First-principles data

Crystal	Case	Functional	Remark	C_Q(²H) [MHz]	Electric field gradient asymmetry parameter
am-InGaZnO<sub>4</sub>	H atom (neighbours Ga at 1.67 Å (which has 4 O), Zn at 1.87 Å (3 O); nearest O at 2.54 and 2.58 Å) at an O vacancy holding one H (charge -1; as H on metal; the missing O was bonded to 1 In, 1 Ga and 2 Zn; nearest metals Ga at 1.7 Å, Zn at 2.0 Å, Zn at 2.4 Å, In at 3.1 Å and Ga at 3.2 Å)	r2SCAN	such values missed their lab check, which had only other elements; a learned potential made the glass; it may ionize in a larger cell; metals trap two of the electrons, and in HSE06 such forms are almost never as stable as charge +1	0.063	0.07